First-principles data

Crystal; Case; Functional; Remark; Isotropic component of the phosphorus-31 hyperfine tensor [MHz]; ³¹P anisotropic hyperfine coupling constant b (A∥ = a + 2b) [MHz]
zinc-blende indium phosphide; In vacancy (VIn), charge -1, spin 1, about C2v symmetry, nucleus: P with 3 In at 2.52 to 2.53 Å, 3.99 Å from the atom with the most spin, mean of 2 alike; PBEsol on HSE06 geometries; "a lower, rearranged state exists; the ground state is unsure; the isotropic part lacks core polarization; in a test radical the isotropic part was over 25% off the all-electron value"; 63.2; 9.78
cubic gallium phosphide; phosphorus–gallium divacancy (VP–VGa), charge -3, spin 1/2, about Cs symmetry, nucleus: P with 4 Ga at 2.35 to 2.39 Å, 2.39 Å from the atom with the most spin, mean of 2 alike; HSE06 hybrid DFT; the isotropic part lacks core polarization; 125; 15.0